{"formula": "V4WS8", "sg": "P63/mmc", "xc": "r²SCAN", "site moments (W) [μB]": 0.97}
{"formula": "V₂OF₅", "sg": "C2", "xc": "r2SCAN+U", "mean electron mass [electron masses]": 16.00}
{"formula": "V₅Zn₂C₃", "sg": "R3̄m", "xc": "r²SCAN", "volume [Å³ per atom]": 11.3}
{"formula": "PtSeS", "sg": "R3̄m", "xc": "r2SCAN+rVV10", "hole mass (in the ab plane) [m_e]": 0.84, "hole mass (along c) [m_e]": 1.5}
{"formula": "ScAu₆In", "sg": "C2/m", "xc": "r²SCAN", "electrons per atom (filled shells, Sc 3d)": 1.9, "band centre from the Fermi level (filled shells, Sc 3d) [eV]": -2.91, "electrons per atom (filled shells, Au 5d)": 9.7, "band centre from the Fermi level (filled shells, Au 5d) [eV]": -4.76, "electrons per atom (filled shells, In 5s)": 1.4, "band centre from the Fermi level (filled shells, In 5s) [eV]": -6.02}
{"formula": "BiCoF₅", "sg": "C2/c", "xc": "r2SCAN+U", "Neel temperature [K]": 8.3, "mean field temperature [K]": 34, "Curie Weiss temperature [K]": -39}
{"formula": "Hf4C2O", "sg": "C2/m", "xc": "r²SCAN", "shear modulus [GPa]": 121, "Young's modulus [GPa]": 301, "Poisson ratio": 0.24, "density [g/cm³]": 12.9, "hydrostatic bulk modulus [GPa]": 192, "universal anisotropy index": 0.58}
{"formula": "Sr₂Ca₃Zn₄", "sg": "P2₁/c", "xc": "r²SCAN", "energy of formation [eV per atom]": -0.19}
{"formula": "ScIrH₃", "sg": "Cmcm", "xc": "r²SCAN", "resistivity times mean free path along worst axis [×10⁻¹⁶ Ω m²]": 342}
{"formula": "CaYAgTe2Se", "sg": "Cmcm", "xc": "r2SCAN+rVV10", "elastic constant (C44) [GPa]": 15.2, "elastic constant (C55) [GPa]": 21.2, "elastic constant (C66) [GPa]": 33.0}
{"formula": "Y6PtTe5", "sg": "C2/m", "xc": "r2SCAN+rVV10", "permittivity at 633 nm (ε1)": 3.9, "permittivity at 633 nm (ε2)": 6.3}
{"formula": "FeCo3", "sg": "Fm-3m", "xc": "r²SCAN", "wavelength (dip in reflectance) [nm]": 450, "reflectance (dip in reflectance) [%]": 50}
{"formula": "Li₆Gd₂UN₆", "sg": "P3̄1m", "xc": "r²SCAN", "mean electron mass [electron masses]": 3.40}
{"formula": "SmNiGe3", "sg": "Cmmm", "xc": "r²SCAN", "states at the Fermi level per eV per atom of its element (Sm 5d)": 0.42, "states at the Fermi level per eV per atom of its element (Ni 3d)": 0.31, "states at the Fermi level per eV per atom of its element (Ge 4s)": 0.020, "states at the Fermi level per eV per atom of its element (Ge 4p)": 0.15}
{"formula": "KCaTbBr6", "sg": "P-31c", "xc": "r2SCAN+rVV10 shifted to the HSE06 gap", "refractive index at 589 nm (across c)": 1.78, "refractive index at 589 nm (along c)": 1.77}
{"formula": "NbNiTe₅", "sg": "Cmcm", "xc": "r2SCAN+rVV10", "colour CIELAB (L*)": 73, "colour CIELAB (a*)": 2, "colour CIELAB (b*)": 4, "colour CIELAB (C*)": 4}
{"formula": "Pb₂BiInS₅", "sg": "Cmc2₁", "xc": "r2SCAN+rVV10", "volume [Å³ per atom]": 24.7}
{"formula": "La6Mg22Al", "sg": "Fm-3m", "xc": "r²SCAN", "colour CIELAB (L*)": 87, "colour CIELAB (a*)": -1, "colour CIELAB (b*)": 7, "colour CIELAB (C*)": 7}
{"formula": "NaCaF₃", "sg": "Pnma", "xc": "r²SCAN", "distance to the next valence band [eV]": 0.00}
{"formula": "Cs₃SrCd₂Br₉", "sg": "P3̄m1", "xc": "r2SCAN+rVV10 shifted to the HSE06 gap", "refractive index at 589 nm (across c)": 1.87, "refractive index at 589 nm (along c)": 1.86}
{"formula": "Ni2ZnGa", "sg": "P4/mmm", "xc": "r²SCAN", "permittivity at 633 nm (ε1)": -5.7, "permittivity at 633 nm (ε2)": 12}
{"formula": "RbK₂HoV₂O₈", "sg": "P3̄m1", "xc": "HSE06", "remark": "4f levels left out", "calculated least direct gap [eV]": 5.10}
{"formula": "RbLaTiS₄", "sg": "P2₁/m", "xc": "r2SCAN+rVV10", "electron mass (along b) [m_e]": 1.3, "electron mass (along c) [m_e]": 3.2, "electron mass (normal to the bc plane) [m_e]": 11}
{"formula": "Zr₆VRh₅", "sg": "Immm", "xc": "r²SCAN", "magnetisation [T]": 0.13, "spin polarisation at Fermi level [%]": -16}